Computed values

Ge2N2O [Cm], neutral O vacancy, 30-atom cell
functional: HSE06@PBE
calculated width of the largest electronic gap close to E_F: 3.990 eV
calculated energy gap between occupied and unoccupied states: 3.990 eV

N4NbO4Ta3 [Cm]
functional: DFT (PBEsol)
remark: doubtful
effective mass of electrons: 0.90 m0